{"compound": "amorphous indium zinc oxide with an atomic In:Zn ratio of 5:1", "system": "In atom (bonded to 5 O; 3.35 Å from the defect) at interstitial H (charge -1; as H on metal; nearest metals In at 1.8 Å, In at 2.1 Å, In at 2.8 Å, In at 3.1 Å and In at 3.2 Å)", "method": "HSE06 on r²SCAN geometries", "remark": "such values missed their lab check, which had only other elements; a learned potential made the glass; usually not the lowest form at this charge", "C_Q(¹¹⁵In) [MHz]": -125}
{"compound": "amorphous indium gallium oxide with an atomic In:Ga ratio of 2:1", "system": "In atom (bonded to 6 O at 2.10 to 2.49 Å), no defects, quench #7", "method": "LAK on r²SCAN geometries", "remark": "such values missed their lab check, which had only other elements; a learned potential made the glass", "C_Q(¹¹⁵In) [MHz]": 197}